Compound & Symmetry & System & Method & Remark & Hf-177 isotropic HFCC [MHz] & ¹⁷⁷Hf anisotropic hyperfine parameter b (A∥ = a + 2b) [MHz] \\
\hline
HfO2 & Pca21 & F on O's site next to a vacancy of O, charge 0, spin 1/2, on the O site with 3 Hf at a mean 2.10 Å and the O site with 4 Hf at a mean 2.18 Å, about C1 symmetry, nucleus: Hf with 6 O at 2.03 to 2.23 Å, 3.35 Å from the atom with the most spin & HSE & hardly checked against measurements for such a metal; the electron may be partly the host's own; the orbital term is left out, and may be large; the isotropic part lacks core polarization & 68.2 & 5.96 \\
ordered Hf$_{0.5}$Zr$_{0.5}$O$_2$ & Pc & Rh substituting for Hf, polar orthorhombic phase, Hf and Zr in alternate (001) planes, charge 0, spin 1/2, about C1 symmetry, nucleus: Hf with 7 O at 2.02 to 2.35 Å, 3.44 Å from the atom with the most spin & r²SCAN on HSE06 geometries & hardly checked against measurements for such a metal; the isotropic part lacks core polarization & 2.49 & 0.55 \\